MgAg (R-3m) by EAM (force field) (remark: doubtful: it relaxed to a cell whose proportions differ from the given one's by over 8%) -> K$_{0}$ 64 GPa; vs expt.: MgAg (Pm-3m): bulk modulus = 66 GPa
Al3Ga2P4Sb (Cm) by PET-MAD-S 1.6 (machine-learned potential) -> K$_{0}$ 72 GPa
NiCu9 (P-6m2) by EAM (force field) -> K$_{0}$ 141 GPa
MgZn$_{2}$Si$_{3}$N$_{6}$ (Cm) by PBE+D3(BJ) -> K$_{0}$ 172 GPa
Hf$_{4}$CN$_{3}$ (Pm-3m) by CHGNet 0.3.0 (machine-learned potential) -> K$_{0}$ 258 GPa
tin disulfide (SnS$_{2}$) (Fd-3m) by PBE -> K$_{0}$ 38 GPa; vs expt.: SnS2 (berndtite, P-3m1): bulk modulus = 29 GPa (single crystal, linear P-V fit to 5 GPa, static compression)
BaSr$_{2}$CdFe$_{2}$O$_{6}$ (Cm) by SevenNet-l3i5 (machine-learned potential) -> K$_{0}$ 81 GPa
Li$_{2}$NbBiO$_{6}$ (R-3) by PBEsol -> K$_{0}$ 128 GPa
As$_{3}$P (R-3m) by r²SCAN+D3(BJ) -> K$_{0}$ 45 GPa
CoNi$_{3}$ (I4/mmm) by PET-OMat-S (machine-learned potential) -> K$_{0}$ 192 GPa
In$_{8}$Ga$_{2}$PNAs$_{8}$ (C2) by MACE-MPA-0+D3(BJ) (machine-learned potential) -> K$_{0}$ 63 GPa
Ga$_{5}$AlP$_{5}$N (Cm) by SevenNet-l3i5 (machine-learned potential) -> K$_{0}$ 82 GPa